First-principles data

HSE06 ΔSCF on r2SCAN+rVV10 geometries predicts that an O atom (bonded to O, and to Ge of the surface) of intact adsorbed O2 on p(2×2) asymmetric-dimer phase of clean Si0.5Ge0.5(100) (surface concentration Γ = 0.82 nm⁻²) (remark: not checked against measurements; one random arrangement of the alloy; at best metastable, as a reacted form is lower; less sure, as electrons probably drifted into a level that the hole pulls down) has a ΔE_B(O 1s) relative to O bound to 2 H in H2O(g) of -3.90 eV.

HSE06 ΔSCF on r2SCAN geometries predicts that the (Zr_Hf–Sn_Hf) defect complex in monoclinic HfO2 (charge 0, atom: O with 1 Sn at 2.05 Å, 1 Zr at 2.07 Å and 1 Hf at 2.13 Å, 2.0 Å from the defect) (remark: such values missed their lab check) has an O 1s BE shift referenced to the same crystallographic site in the pristine host of 0.04 eV and an O 1s core-level shift with respect to the site-averaged pristine bulk value of -0.22 eV.